DFT results

compound	space group	case	theory	remark	result
silicon (Si)	-	Ca_i center, charge 0, spin 1, about C3v symmetry, nucleus: Ca with 10 Si at 2.56 to 2.82 Å, part of the defect and with the most spin	DD-PBE0 on HSE06 geometries	probably depends on the cell's size	⁴³Ca quadrupolar coupling constant CQ -0.35 MHz; local spin population from Voronoi analysis 0.117 electrons
Ge(100)-(2×1), with one Br on each dimer atom	-	etch step (*Ge)2GeBr2 + HCl(g) → (*Ge)GeBr2Cl + *GeH (HCl breaking the Ge-Ge back bond; once the site has reacted with 1 Br2), 1.28 nm² cell	transition-state theory on rev-vdW-DF2//r2SCAN+rVV10	r2SCAN+rVV10 missed its lab check on barriers; includes the strain of a crowded layer; one ligand starts as a bridge to another atom; other bonds change too	log10 reaction rate (s⁻¹ per free site, from gas, 1 Torr, 25 °C) -9.9; log10 reaction rate (s⁻¹ per free site, from gas, 1 Torr, 250 °C) -4.3; log10 reaction rate (s⁻¹ per free site, from gas, 1 Torr, 600 °C) -1.2
As dangling-bond centre with one As, one Ga and one In neighbour near the interface of Al2O3 and As-terminated In0.5Ga0.5As(001)	-	1.4 Å into the In0.5Ga0.5As from interface 2, the lower As-terminated (001) face of In0.5Ga0.5As against Al2O3, total charge 0, reaction: As-H + H2O → As-OH + H2	r2SCAN+rVV10	one path at one site in one model; an end point may not be fully relaxed; may include a change elsewhere in the stack; more than one step, with one saddle converged; not checked against measurements	back-reaction barrier, Eb,rev 0.46 eV
binding of CH2N5⁻ to [Ru(CH2N5)(H2O)5]⁺ in water to form [Ru(CH2N5)2(H2O)4] and H2O	-	ligand, in any protonation state: 5-aminotetrazolate	ωB97M-V/SMD//B3LYP-D4 with 12 explicit outer waters	this method missed its lab check; the method's mean absolute error on like measurements is 2.5 log units	decadic logarithm of the complexation constant at 25 °C 8.6; standard-state reaction Gibbs free energy (25 °C) -49.0 kJ/mol
3C-silicon carbide	-	Pt_Si center, 3C polytype, charge -1, spin 3/2, about Td symmetry, nucleus: Pt with 4 C at 2.07 Å, part of the defect and with the most spin	DD-PBE0 on HSE06 geometries	-	local spin population from Voronoi analysis 0.841 electrons
hydroxylated α-Al2O3(0001) surface with 15.3 bridging OH groups per nm²	-	band of the Al-O stretch of OH bonded to two Al (mixed with the bend of OH bonded to two Al; one mode per cell) at the reacting site after the step O-H* + (O)2HfCl2* → (O)3HfCl* + HCl (earlier: HfCl4 binds at O-H and loses Cl as HCl, then the grafted group loses Cl as HCl to another O-H), 1.4 nm² per periodic cell	r2SCAN+rVV10	not checked against measurements; the product may have lower forms; less sure, as it couples to atoms that were held	per-cell infrared absorption intensity for light polarized normal to the surface 22 km/mol
H diffusing outward at the Ru(10-11) surface	-	0–2.15 Å → surface step for the most weakly bound of 15.1 H nm⁻² (10/cell), between the most stable sites of each, other adatoms on the surface, no tunneling	r2SCAN+rVV10 + harmonic transition-state theory on rescaled rev-vdW-DF2 geometries and vibrations	not checked against measurements; the saddle leads to a state with another adatom moved	lg(k/s⁻¹) at 200 °C 7.5; lg(k/s⁻¹) at 300 °C 8.5; lg(k/s⁻¹) at 400 °C 9.2
inward B diffusion at W(100)	-	1.2 × 10¹⁴ B atoms/cm², from the preferred adsorption site to the preferred site up to 2.15 Å below the surface	BEEF-vdW on rescaled rev-vdW-DF2 geometries	not checked against measurements; the saddle leads to a state with a displaced host atom	energy barrier for the entire pathway, neglecting zero-point vibrational energy 2.47 eV
Ir(cyclo[CH2CH2CHCHCH2CHCHCH])(EtCp)* ⟶ Ir(EtCp)* + cyclo[CH2CH2CHCHCH2CHCHCH]* over iridium(100)	-	-	harmonic transition-state theory on r2SCAN+rVV10//rev-vdW-DF2	the same calculation in rev-vdW-DF2 missed its lab check on barriers; DFT didn't follow the whole path	log10 of the reverse rate constant in s⁻¹ at 300 °C, per site at unit coverages -9.6
wz-GaN:Mg,Zr with 8.33% Mg and 8.33% Zr as percentages of all cation sites	-	film orientation (0001), biaxial strain -2%, one Ga40Mg4Zr4N48 SQS, switching path: uniform, via layered hexagonal	DFT-LDA	the same calculation in r2SCAN+rVV10 missed its lab check; real films switch at far lower fields	forward intrinsic coercive field (maximum-slope estimate from the switching path) 42.9 MV/cm; theoretical intrinsic coercivity from the steepest slope of the polarization-reversal path, backward 42.6 MV/cm
vanadium disilicide (VSi2)	P6222, No. 180	free-standing 0.97 nm diameter [2-1-10] nanowire, 27 atoms per unit cell, composition V9Si18, T = 300 K, transport along the wire axis	RPBE on rescaled r2SCAN geometries	not checked against measurements; partly reconstructed from the ideal cut	ballistic conductance Gb with EF shifted by -0.2 eV 4.43 G₀; ballistic conductance Gb with EF shifted by -0.1 eV 4.15 G₀; ballistic conductance Gb with EF shifted by +0.1 eV 3.66 G₀; ballistic conductance Gb with EF shifted by +0.2 eV 2.90 G₀
NH2/NH-terminated β-Si3N4(0001) (6.0 NH2 nm⁻², 6.0 NH nm⁻²)	-	band of the Si-N stretch of NH2 bonded to Hf and Si (one mode per cell) at the reacting site after the step N-Hf(NH2)(NEtMe)2* + NH3 → N-Hf(NH2)2(NEtMe)* + HNEtMe (earlier: Hf(NEtMe)4 binds at N-H and loses NEtMe as HNEtMe, then NH3 replaces the grafted group's NEtMe with NH2, releasing HNEtMe), 1.5 nm² per periodic cell	r2SCAN+rVV10	not checked against measurements; the product may have lower forms	per-cell infrared absorption intensity for light polarized normal to the surface 38 km/mol
a 6-layer stack of WSe2 in AbA BcB AbA BcB CaC BcB stacking	-	sites lettered from the bottom, anions in capitals	optB86b-vdW	not checked against measurements	electrostatic potential offset of layer 2 relative to layer 1 (averaged over each layer's atoms, layers labelled from the bottom) -39.3 mV; electrostatic potential offset of layer 3 relative to layer 2 (averaged over each layer's atoms, layers labelled from the bottom) 47.9 mV; electrostatic potential offset of layer 4 relative to layer 3 (averaged over each layer's atoms, layers labelled from the bottom) -49.5 mV; electrostatic potential offset of layer 5 relative to layer 4 (averaged over each layer's atoms, layers labelled from the bottom) -49.1 mV; electrostatic potential offset of layer 6 relative to layer 5 (averaged over each layer's atoms, layers labelled from the bottom) 39.3 mV
PSG with a cation fraction P/(P + Si) of 1/9 (model Si32P4O74)	-	reaction Si-O + H2S → Si-SH + H-O of one molecule with one Si-O bond, one bond selected for low E_product, r = 1.63 Å, θ(Si–O–Si) = 137°, nearest neighbors of attacked Si: 4 O, of leaving O: 2 Si	PBE0-D3(BJ) on r2SCAN+rVV10 geometries	barely checked against measurements; the glass is a bond-switching model; probably about 0.2 eV too low, to judge by coupled cluster on molecules	energy of the transition state with respect to the separated reactants (free molecule and glass) 2.69 eV; activation energy relative to the molecule's lowest-energy state next to the bond 3.17 eV
Ru(CH2CHCH2)2(cod)(g) + Al(CH3)3(g) → Ru(CH2CHCH2)(CH3)(cod)(g) + Al(CH2CHCH2)(CH3)2(g)	-	cod: 1,5-cyclooctadiene	PW6B95-D3(BJ)//ωB97X-D3(BJ)	not checked against measurements; part of the path wasn't followed, so the barrier may be higher	enthalpy of the singlet transition state for step 1 of 2 relative to the separated reactants at 298 K 92.0 kJ/mol
a single Sb adatom at an A step (with a square microfacet) of Pd(111)	-	-	transition-state theory on RPBE with PBEsol's prefactor	the same calculation in r2SCAN+rVV10 missed its lab check on barriers; the slab's magnetism may be an artefact; the prefactor is assumed, and may be tenfold off; only a scale, as the barrier is under 3 kT	kex,down per path (T = 100 °C) 1.1e+11 s⁻¹; kex,down per path (T = 250 °C) 2.7e+11 s⁻¹; kex,down per path (T = 400 °C) 4.3e+11 s⁻¹